DFT results

Task: estimate the r2SCAN on r2SCAN+rVV10 geometries result for a C atom (bonded to H and 2 C, and to Ru of the surface; one of 3 alike) of intact adsorbed aniline on bare Ru(0001) (coverage 0.99 per nm²).
Answer: C Bader charge (ground state) 0.00 e, C Bader charge (core-hole state, incl. hole charge) -1.23 e, Bader electron gain ΔN of the adsorbate in response to core ionization (overestimates the transferred charge) 0.85 and difference between the highest and lowest initial-state C 1s shifts of like atoms 0.16 eV

Q: What does r²SCAN give for substitutional C on the O site next to substitutional Si on the Hf site (CO–SiHf) in monoclinic HfO2 (space group P21/c) (charge -2, on the O site with 4 Hf at 2.14 to 2.25 Å, atom: C with 1 Si at 1.84 Å and 3 Hf at 2.24 to 2.30 Å, part of the defect)?
A: The net Bader charge on C in the ground state is -2.10 e.